When cleavage on the (100) plane of InP (F-43m) (cut between atomic planes 1.48 Å apart, with P outermost on one side and In on the other) is calculated with r2SCAN meta-GGA, the number of broken bonds per unit area is 11.5 per nm² and the longitudinal elastic constant normal to the plane is 98 GPa.
We ran r2SCAN meta-GGA on cleavage on the (110) plane of ZrN (Fm-3m) (cut between atomic planes 1.62 Å apart, with Zr and N outermost on both sides) and found that its number of broken bonds per unit area is 26.9 per nm² and its longitudinal elastic constant normal to the plane is 459 GPa.